compound; system; functional; remark; shortest edge length of the pseudo-cubic unit cell [angstrom]; intermediate edge length of the pseudocubic cell [angstrom]; longest pseudocubic lattice parameter [angstrom]
polar Pca2₁ phase of HfO₂ with 6.25 cat.% La and compensating vacancies on 1.56% of O sites; epitaxially strained to the (001) plane of the polar phase at 0% biaxial strain, in its own lowest-energy orientation, single Hf₃₀La₂O₆₃ SQS; r2SCAN; not checked against measurements; 5.057; 5.107; 5.281
polar orthorhombic ZrO₂ (space group 29) with a cation-site Ce fraction of 6.25%; epitaxially strained to the (001) plane of the polar phase at +2% biaxial strain, in its own lowest-energy orientation, single Zr₃₀Ce₂O₆₄ SQS; PBEsol; not checked against measurements; 5.012; 5.179; 5.379
sodium-doped HfO₂, antipolar orthorhombic phase (Pbca), 6.25% of cation sites doped, 4.69% of oxygen sites vacant as compensation; fully relaxed, single Hf₃₀Na₂O₆₁ SQS; PBEsol; not checked against measurements; 4.989; 5.096; 5.212
Hf₀.₅Zr₀.₅O₂ in the monoclinic P21/c phase, Y substituting on 3.12% of cation sites and F on 1.56% of anion sites; fully relaxed, single Zr₁₆Hf₁₅YO₆₃F SQS; HSE06; not checked against measurements; 5.151; 5.192; 5.323
antipolar orthorhombic (Pbca) Hf0.5Zr0.5O2 with Li on 6.25% of the cation sites and compensating vacancies on 4.69% of the O sites; stress-free, one quasi-random Hf15Zr15Li2O61 cell; r2SCAN; not checked against measurements; 5.014; 5.118; 5.233